Computed values

| crystal | system | functional | remark | result |
|---|---|---|---|---|
| am-SiO2 with a surface OH concentration of 4.1 per nm² | C atom (in a molecule with no bond to the surface; bonded to 3 H and C) of intact adsorbed EtI, adsorbed at a surface density of 0.69 × 10¹⁴ per cm² | r²SCAN ΔSCF on r²SCAN+rVV10 geometries | its lab check passed, but had no case like this; one small patch, and a learned potential made the glass; the surface is metastable, as it has a lower form | C 1s core-level binding energy (CLBE, from the surface's pre-adsorption vacuum level, aligned to one measured peak) 290.23 eV |
| hydroxylated α-Al2O3(0001) slab carrying 15.3 bridging OH groups per square nanometer of surface | C atom (in C2H5Zn; bonded to 2 H, C and Zn) of the adsorbed product of the step O-H* + ZnEt2 → O-ZnEt* + C2H6, adsorbed at a surface density of 0.73 × 10¹⁴ per cm² | r²SCAN ΔSCF on r²SCAN+rVV10 geometries | its lab check passed, but had no case like this; the product may have lower forms | C 1s core-level binding energy (CLBE, from the surface's pre-adsorption vacuum level, aligned to one measured peak) 287.94 eV |
| β-Si3N4(0001) with 6.0 NH2 and 6.0 NH per nm² | C atom (bonded to H, O and 2 C) of intact adsorbed AlMe2(OiPr), coverage 0.67 per nm² | r²SCAN ΔSCF on r²SCAN+rVV10 geometries | its lab check passed, but had no case like this | C 1s core-level binding energy (CLBE, from the surface's pre-adsorption vacuum level, aligned to one measured peak) 290.12 eV |
| bare Ru(0001) slab | C atom (bonded to 3 H and N, and to Ru of the surface; one of 2 alike) of intact adsorbed Ta(NMe2)5, adsorbed at a surface density of 0.99 × 10¹⁴ per cm² | RPBE ΔSCF on r²SCAN+rVV10 geometries | its lab check passed, but had no case like this; at best metastable, as a reacted form is lower | C 1s XPS peak position on a Fermi-referenced binding-energy scale calibrated with one measured line 285.11 eV |
| bare Si(100) in the p(2×2) buckled-dimer reconstruction | C atom (in C4H13N2Si; bonded to 3 H and N; C-N 1.45 Å) of reacted SiH(NMe2)3 (split into C4H13N2Si (on Si) and C2H6N (on Si)), adsorbed at a surface density of 0.85 × 10¹⁴ per cm² | HSE06 ΔSCF on r²SCAN+rVV10 geometries | its lab check passed, but had no case like this; other products may be lower | C 1s core-level binding energy (CLBE, from the surface's pre-adsorption vacuum level, aligned to one measured peak) 290.99 eV |
| clean NiSi(010) slab (Miller indices referred to the Pnma cell with b shortest) | C atom (bonded to 3 H and Si; one of 3 alike) of intact adsorbed SiMe3(OMe), adsorbed at a surface density of 0.89 × 10¹⁴ per cm² | PBEsol ΔSCF on r²SCAN+rVV10 geometries | its lab check passed, but had no case like this; the thin slab distorts; the surface is metastable, as it has a lower form | C 1s XPS peak position on a Fermi-referenced binding-energy scale calibrated with one measured line 284.54 eV |
| clean amorphous InGaZnO4 | C atom (in C4H10Ga; bonded to 3 H and C; one of 2 alike) of reacted GaEt3 (split into C4H10Ga (on O) and C2H5 (on Ga)), adsorbed at a surface density of 0.86 × 10¹⁴ per cm² | PBEsol ΔSCF on r²SCAN+rVV10 geometries | its lab check passed, but had no case like this; one small patch, and a learned potential made the glass; other products may be lower | C 1s core-level binding energy (CLBE, from the surface's pre-adsorption vacuum level, aligned to one measured peak) 289.85 eV |
| gaseous (3-dimethylaminopropyl)dimethylindium (InMe2(dmp)) | C atom (bonded to 2 H, C and In), one molecule in free space | PBEsol ΔSCF on r²SCAN+rVV10 geometries | its lab check passed, but lacked some of these elements | EB(C 1s) (E_vac = 0, calibrated to one experimental line) 288.95 eV; C 1s binding energy shift relative to C bonded to 4 H in gas-phase CH4 -1.89 eV |
| clean RuAl(110) surface | C atom (bonded to H and 2 C, and to Ru of the surface; one of 4 alike) of intact adsorbed aniline, adsorbed at a surface density of 1.00 × 10¹⁴ per cm² | PBEsol ΔSCF on r²SCAN+rVV10 geometries | its lab check passed, but had no case like this | C 1s XPS peak position on a Fermi-referenced binding-energy scale calibrated with one measured line 284.37 eV |
| clean NiAl(110) surface | C atom (bonded to 3 H and Al, and to Al of the surface) of intact adsorbed AlMe3, adsorbed at a surface density of 1.08 × 10¹⁴ per cm² | r²SCAN ΔSCF on r²SCAN+rVV10 geometries | its lab check passed, but had no case like this | C 1s XPS peak position on a Fermi-referenced binding-energy scale calibrated with one measured line 283.36 eV |
| bare Mo(110) | C atom (bonded to H and 2 C, and to 2 Mo of the surface) of intact adsorbed PhSH, coverage 0.89 per nm² | PBEsol ΔSCF on r²SCAN+rVV10 geometries | its lab check passed, but had no case like this; at best metastable, as a reacted form is lower | C 1s XPS peak position on a Fermi-referenced binding-energy scale calibrated with one measured line 284.75 eV |
| hydroxylated monoclinic HfO2(-111), with 2.3 terminal OH and 2.3 bridging OH per nm² | C atom (in C6H17HfN2O; bonded to 2 H, N and C; one of 2 alike) of the adsorbed product of the step O-Hf(NEtMe)3* + H2O → O-Hf(NEtMe)2(OH)* + HNEtMe (earlier: Hf(NEtMe)4 binds at O-H and loses NEtMe as HNEtMe), coverage 0.76 per nm² | PBEsol ΔSCF on r²SCAN+rVV10 geometries | its lab check passed, but had no case like this; the product may have lower forms | C 1s core-level binding energy (CLBE, from the surface's pre-adsorption vacuum level, aligned to one measured peak) 290.76 eV |
| bare Ir(111) slab | C atom (in CHO; bonded to H and O, and to Ir of the surface) of reacted HCHO (split into CHO (on Ir) and H (on Ir)), adsorbed at a surface density of 0.98 × 10¹⁴ per cm² | RPBE ΔSCF on r²SCAN+rVV10 geometries | other products may be lower | C 1s XPS peak position on a Fermi-referenced binding-energy scale calibrated with one measured line 285.12 eV |
| hydroxylated β-Ga2O3(010), with 5.8 terminal OH and 5.8 bridging OH per nm² | C atom (in C2H5S; bonded to 2 H, C and S) of the adsorbed product of the step OH* + EtSH → SEt* + H2O, coverage 0.73 per nm² | r²SCAN ΔSCF on r²SCAN+rVV10 geometries | its lab check passed, but had no case like this; the product may have lower forms | C 1s core-level binding energy (CLBE, from the surface's pre-adsorption vacuum level, aligned to one measured peak) 290.19 eV |
| clean (-111)-oriented monoclinic ZrO2 surface | C atom (bonded to 2 H, C and S) of intact adsorbed EtSH, adsorbed at a surface density of 0.75 × 10¹⁴ per cm² | HSE06 ΔSCF on r²SCAN+rVV10 geometries | its lab check passed, but had no case like this | C 1s core-level binding energy (CLBE, from the surface's pre-adsorption vacuum level, aligned to one measured peak) 290.93 eV |